DFT results

According to r2SCAN+rVV10, KAlGe (P4/nmm, no. 129) has a spectral width of the transparent region above the lowest plasmon frequency of 0.14 eV, a width of the photon-energy range with indefinite permittivity of 0.30 eV, a chroma of 10, a lightness in CIE L*a*b* colour space of 70, an a* of 0.00 and a CIELAB yellow-blue coordinate b* of -10. According to r2SCAN with the coupling to phonons, Y2H3 (P42/mcm, no. 132) has an electronic heat capacity coefficient γ_el (r2SCAN functional) of 5.26 mJ/(mol K²). According to anisotropic Eliashberg theory in PBEsol, ReOs3 (P63/mmc, no. 194) has a critical temperature within the anisotropic Migdal–Eliashberg formalism of 0.1 K. According to r2SCAN+rVV10, LaMgAsI2 (P3m1) has a crystallographic density D_x of 4.94 g cm⁻³, an energy above the convex hull of competing phases of 64 meV/atom and an E_coh of 3.81 eV atom⁻¹. At the DFT (r2SCAN) level, RbB2F7 (P1, no. 1) shows a bulk modulus (K) of 11 GPa, a modulus of rigidity of 6 GPa and an elastic modulus of 16 GPa. At the r2SCAN+rVV10 level, copper(I) vanadate (I-42m, no. 121) shows a crystallographic density D_x of 5.59 g cm⁻³, an energy above the convex hull of competing phases of 64 meV/atom and an E_coh of 4.95 eV atom⁻¹. At the DFT (r2SCAN) level, sodium tetratitanate (C2/m, no. 12) shows a volume per atom of 11.6 Å³ per atom. At the a calculation of effective masses (r2SCAN on HSE06's structure, without spin-orbit coupling) level, MgZn2As2 (P-3m1, no. 164) shows a minimum eigenvalue of the hole effective-mass tensor of 0.77 m_e, a m_h* along the heaviest direction of 0.82 m_e, a vertical energy spacing from the valence band edge to the next band below of 0.00 eV, a closest approach in energy of the next band to the lowest conduction band in the vicinity of the CBM of 1.23 eV, a minimum energy spacing between the highest and second-highest valence bands near the band edge of 0.00 eV and a larger of mean m_e* and mean m_h* at the r²SCAN level of 0.80 m_e. At the DFT (r2SCAN) level, CdIn2 (I4/mmm, no. 139) shows a crystallographic density D_x of 7.63 g cm⁻³, an E_coh of 1.93 eV atom⁻¹ and a DOS at the Fermi level of 0.42 per eV per atom. According to the Bethe-Salpeter equation (on r2SCAN's bands), KNa2Mg2H7 (I4/mmm, no. 139) has a total oscillator strength f_tot of the first bright exciton of 0.47 per nm³, an oscillator strength f of the lowest-energy bright exciton, maximized over light polarization of 0.7 per nm³, a BSE binding energy of the lowest singlet exciton of 0.779 eV, an energy of the first bright exciton relative to the lowest singlet exciton of 0.000 meV and a splitting between the lowest singlet and the first non-dark singlet of 0.000 meV. According to r2SCAN+rVV10, Mn2Ga2S5 (P-3m1, no. 164) has a ΔE_f of -0.94 eV atom⁻¹. According to r2SCAN+rVV10, YCCl (C2/m, no. 12) has a net magnetization of 0.00 μ_B/atom. At the r2SCAN+D4 level, AsTe2O6F (Pmn21, no. 31) shows a static dielectric constant of 15.1. At the DFT (r2SCAN) level, α-LiBi shows a volume per atom of 23.9 Å³ per atom. According to DFT (r2SCAN), Ag2Sb4Te3 (P-3m1, no. 164) has a computed energy band gap of 0.00 eV. According to DFT (r2SCAN), NaNbO2 (P63/mmc, no. 194) has a ΔE_f of -2.47 eV atom⁻¹. At the a learned potential, quasi-harmonic to first order, on a structure that the potential relaxed and DFT didn't level, MoNi2B (Cmcm, no. 63) shows an axial thermal expansivity (1/c)(dc/dT) at room temperature from an ML potential of 15.2 ×10⁻⁶ K⁻¹. According to DD-r2SCANH with spin-orbit coupling, CdHSI (Pmn21, no. 31) has a computed energy band gap of 2.75 eV. When MgCN2 (R-3m) is measured, the formation enthalpy is -61 kcal/mol (298 K). At the hybrid DFT (HSE06) level, magnesium cyanamide (R-3m, no. 166) shows a ΔE_f of -0.63 eV atom⁻¹. According to optB86b-vdW, YInTe3 (P-3m1, no. 164) has a net magnetization of 0.00 μ_B/atom. According to DFT (r2SCAN), Pt8Si (Cmmm) has a width of the photon-energy range with indefinite permittivity of 0.00 eV, a chroma of 6, a lightness in CIE L*a*b* colour space of 86, an a* of 1, a CIELAB yellow-blue coordinate b* of 6 and a minimum ħω_p over polarizations of 4.32 eV. At the DFT (r2SCAN) level, ZrO2 (P42/nmc) (temperature: 300, grain: 20) shows a four-phonon (4ph) share of scattering among the phonons responsible for heat transport at room temperature from the Peierls–Boltzmann equation in r2SCAN of 12 % and a Λ_50 at room temperature (phonon BTE, r2SCAN) of 3.0 nm. At the the Bethe-Salpeter equation (on r2SCAN's bands) level, rock-salt strontium oxide shows a BSE binding energy of the lowest singlet exciton of 0.519 eV, an energy of the first bright exciton relative to the lowest singlet exciton of 7 meV, a total oscillator strength f_tot of the first bright exciton of 4.54 per nm³, an oscillator strength f of the lowest-energy bright exciton, maximized over light polarization of 4.5 per nm³ and a singlet–triplet exchange splitting of the lowest exciton of 45.6 meV. As measured, NaBF4 (Cmcm) has a density of 2.47 g/cm³ (293.15 K). According to r2SCAN+rVV10, sodium fluoroborate (I41/amd, no. 141) has a crystallographic density D_x of 2.76 g cm⁻³ and an E_coh of 5.03 eV atom⁻¹. According to DFT (r2SCAN), CsZnCl3 (R3m, no. 160) has a computed energy band gap of 3.98 eV. At the time-dependent r2SCAN level, TcIr3PtBe3 (P4mm, no. 99) shows an energy loss at the strongest EEL peak by time-dependent density functional theory of 28.5 eV. According to DFT (r2SCAN), MgPdSn (P4/nmm, no. 129) has a flat-surface absorptance averaged over the solar spectrum of 33 %, a −ε′/ε″ (633 nm) of 1.22, a R(633 nm) of 68 %, a T_vis (daylight, 10 nm thick film) of 53 %, a polarization contrast in reflectance at 633 nm of 11 points and a second-largest principal plasma energy ħω_p as a fraction of the largest of 1. According to DFT (PBEsol), CaMgIn2 (Fm-3m, no. 225) (wavelength: 555, thickness: 10) has a CIELAB yellow-blue coordinate b* of 0.00, a chroma of 17, a flat-surface absorptance averaged over the solar spectrum of 23 %, a T_vis (daylight, 10 nm thick film) of 39 %, a width of the photon-energy range with indefinite permittivity of 0.00 eV and a polarization contrast in reflectance at 555 nm of 0 points. According to r2SCAN+rVV10, PdPtCl6 (P-1, no. 2) has an electron density-of-states effective mass of 2.87 m_e, a minimum directional electron effective mass of 1.19 m_e, an electron effective mass in the heaviest direction of 4.84 m_e, a splitting between the lowest and next conduction bands at the conduction band minimum of 1.34 eV, a hole density-of-states effective mass of 4.70 m_e and a minimum eigenvalue of the hole effective-mass tensor of 0.99 m_e. At the DFT (r2SCAN) level, PbPo6Te2 (P4/nmm, no. 129) (non-spin-polarized) shows a crystallographic density D_x of 8.69 g cm⁻³, an E_coh of 2.35 eV atom⁻¹ and a DOS at the Fermi level of 0.36 per eV per atom. According to Slack's formula on r2SCAN's elastic constants, ScAlCO (P3m1, no. 156) has a κ_lat at room temperature from Slack's equation of 86.1 W/m-K. At the r2SCAN+rVV10 level, Y5Si3 (P63/mcm, no. 193) shows a largest intraband plasma frequency of 1.72 eV and a ratio of the largest to the intermediate principal plasma frequency of 1.0.